amorphous InGaZnO4 (cooled at 3 K/ps), O atom (bonded to 1 In and 2 Ga; 3.27 Å from the defect) at an O vacancy holding one H (charge -1; as H on metal; the missing O was bonded to 2 In and 1 Zn; nearest metals In at 1.8 Å, In at 1.8 Å, Zn at 2.0 Å, Ga at 3.0 Å and Ga at 3.4 Å)
functional: LAK on r²SCAN geometries
remark: such values missed their lab check; a learned potential made the glass; metals trap two of the electrons, and in HSE06 such forms are almost never as stable as charge +1
¹⁷O NMR quadrupolar coupling parameter C_Q: 4.95 MHz